Calculated properties

DFT (r2SCAN) predicts that a (10-11) thin film of Ni2AuIn4 (thickness ≈ 7 Å, indices referred to the ordered cell, Ag substituted for the outermost In) has a work function of 4.3 eV.